amorphous Al2O3 film on amorphous In3GaZn2O8, O vacancy (charge 0; 5.2 Å into the amorphous Al2O3 from the interface; nearest its centre are Al at 1.6 Å, Al at 2.0 Å and Al at 2.1 Å) in a stack by PBEsol on HSE06 geometries (remark: atoms' shifts narrowly missed their lab check; one small model of the interface) → initial-state Al 2p binding-energy shift caused by the defect (one atom 1.6 Å from the defect's centre) -0.05 eV, initial-state Al 2p binding-energy shift caused by the defect (one atom 2.0 Å from the defect's centre) 0.08 eV, initial-state Al 2p binding-energy shift caused by the defect (one atom 2.1 Å from the defect's centre, the lower in value of 2 sorts there) 0.14 eV, initial-state Al 2p binding-energy shift caused by the defect (one atom 2.1 Å from the defect's centre, the higher in value of 2 sorts there) 0.20 eV, initial-state O 1s binding-energy shift caused by the defect (mean over 2 atoms 2.5 Å from the defect's centre) 0.38 eV, initial-state O 1s binding-energy shift caused by the defect (one atom 2.7 Å from the defect's centre, the lower in value of 2 sorts there) 0.03 eV
amorphous Al2O3 on amorphous InGa3Zn2O8, O vacancy with added S (charge +6; 0.3 Å into the amorphous InGa3Zn2O8 from the interface; nearest its centre are S at 0.0 Å, O at 1.5 Å and O at 1.6 Å) in a stack by PBEsol on HSE06 geometries (remark: atoms' shifts narrowly missed their lab check; one small model of the interface; includes a wider rearrangement of the stack; an unsure alignment; atoms move off their sites; the passivant doesn't stay bonded at the defect) → initial-state Al 2p binding-energy shift caused by the defect (one atom 3.4 Å from the defect's centre) 1.08 eV, initial-state Ga 2p binding-energy shift caused by the defect (one atom 3.5 Å from the defect's centre) 0.80 eV, initial-state O 1s binding-energy shift caused by the defect (one atom 3.5 Å from the defect's centre) 1.33 eV, initial-state In 3d binding-energy shift caused by the defect (one atom 3.6 Å from the defect's centre) 0.64 eV